DFT results

baddeleyite-type HfO₂, indium at the hafnium position adjacent to an oxygen monovacancy, O site surrounded by 3 Hf atoms averaging 2.08 Å away, m_tot(q = 0) = 1 μB, m_tot(q = -1) = 0 μB; HSE06 (remark: one charge is never the lowest (negative U); such energies were too low in their lab check); classical (Franck-Condon) emission energy for radiative electron capture at charge 0: 0.92 eV; vertical electron photoionization energy of the defect in charge state -1: 3.91 eV
wurtzite GaN (P63mc), interstitial Ni, net spin 2 μB at charge +2 and 1 μB at charge +1; r²SCAN (remark: such energies were too low in their lab check); classical (Franck-Condon) emission energy for radiative electron capture at charge +2: 0.70 eV; vertical photoionisation energy for hole release from charge state +2: 1.67 eV
alpha-quartz SiO2 (P3221), Pb on Si's site, net spin 0 μB at charge 0 and 1 μB at charge -1; HISS (remark: such values missed their lab check); classical (Franck-Condon) emission energy for radiative electron capture at charge 0: 1.89 eV; vertical electron photoionization energy of the defect in charge state -1: 5.13 eV; vertical emission energy for recombination of a valence band hole with the defect in charge state -1: 3.85 eV; vertical photoionisation energy for hole release from charge state 0: 7.08 eV
diamond cubic Si (Fd-3m), Pt on Si's site next to Sn on Si's site, net spin 0 μB at charge +2 and 1 μB at charge +1; DD-r2SCAN (remark: such values missed their lab check); classical (Franck-Condon) emission energy for radiative electron capture at charge +2: 0.98 eV; vertical photoionisation energy for hole release from charge state +2: 0.17 eV
4H-SiC, interstitial titanium, total spin moment of 3 μB in the +1 charge state and 2 μB in the 0 charge state; r²SCAN (remark: the spin is unsure; such energies were too low in their lab check); classical (Franck-Condon) emission energy for radiative electron capture at charge +1: 0.08 eV; vertical electron photoionization energy of the defect in charge state 0: 0.55 eV; vertical emission energy for recombination of a valence band hole with the defect in charge state 0: 2.06 eV; vertical photoionisation energy for hole release from charge state +1: 2.53 eV
beta-Si₃N₄, silicon self-interstitial, total spin moment of 1 μB in the -1 charge state and 0 μB in the -2 charge state; r²SCAN (remark: such energies were too low in their lab check); classical (Franck-Condon) emission energy for radiative electron capture at charge -1: 0.10 eV; vertical electron photoionization energy of the defect in charge state -2: 2.57 eV; vertical emission energy for recombination of a valence band hole with the defect in charge state -2: 2.42 eV; vertical photoionisation energy for hole release from charge state -1: 4.89 eV